Task: estimate the r2SCAN meta-GGA result for zinc-blende BeSe.
Answer: volume 17.2 Å³/atom

Q: What does HISS give for CuBSSe (space group Cc)?
A: The calculated band gap is 2.80 eV.

Q: What does HSE06 hybrid DFT give for CaTeO4 (space group Pbcn)?
A: The calculated widest gap near the Fermi level is 4.485 eV and the calculated gap between filled and empty levels is 4.485 eV.

Q: What does vdW-DF3-opt1 give for ScTi3 (space group No. 194)?
A: The density of states within about 0.4 eV of the Fermi level is 1.302 states/eV per atom.

Task: estimate the r2SCAN+SOC result for Mg2RhSi (space group No. 194).
Answer: density of states within about 0.2 eV of the Fermi level 0.208 states/eV per atom

Task: estimate the r2SCAN meta-GGA result for substitutional Co on the Ni site in L21 ScNi2Al (substituted fraction x = 1/16).
Answer: substitution energy 0.52 eV

Q: What does r2SCAN meta-GGA give for substitutional Sb on the Hf site in MgV2HfO6 (space group No. 146) (substituted fraction x = 1/4)?
A: The net spin moment of the cell is 17 μB and the largest spin moment on one atom is 2.022 μB.

Task: estimate the sX-LDA result for a neutral vacancy on the S sublattice (site 1 of 6) in CdHgZn4S6 (space group No. 156) (36-atom supercell).
Answer: calculated widest gap near the Fermi level 2.133 eV and calculated gap between filled and empty levels 2.133 eV

Task: estimate the DFT (PBEsol) result for Ca2Nb2O7 (space group C2/m).
Answer: elastic Debye temperature 383.4 K

Q: What does rVV10 give for a neutral S vacancy in Hf3SSe3Te2 (space group P3m1) (36-atom cell)?
A: The density of states within about 0.4 eV of the Fermi level is 0.359 states/eV per atom.

Q: What does AM05 give for Nb2C (space group Pnma)?
A: The density of states within about 0.4 eV of the Fermi level is 0.479 states/eV per atom.

Task: estimate the rVV10 result for substitutional As on the Se site (site 4 of 4) in Mo3ReSe8 (space group No. 44) (substituted fraction x = 1/16).
Answer: substitution energy 0.05 eV

Q: What does PBEsol+DMFT give for Ta2CrPd9 (space group No. 123)?
A: The largest lasting moment of a d shell in the paramagnet is 4.480 μB and the largest instantaneous moment of a d shell is 4.543 μB.

Task: estimate the DFT (PBEsol) result for a neutral vacancy on the Ta sublattice in TiTaAl4 (space group No. 119) (24-site supercell, all Δμ = 0 relative to the elemental phases).
Answer: formation energy 0.99 eV

Task: estimate the DFT (PBEsol) result for the (100) surface of YRh2GaSi (space group P4/nmm) (4.1 Å film).
Answer: work function 4.19 eV

Q: What does r2SCAN meta-GGA give for Sc2Zr3Co2 (space group No. 2)?
A: The volume is 19.6 Å³/atom.